Computed values

Formula; Space group; Method; Electron band mass [m_e]
BaSr3Sb2O; I4mm, No. 107; r2SCAN+rVV10; 0.25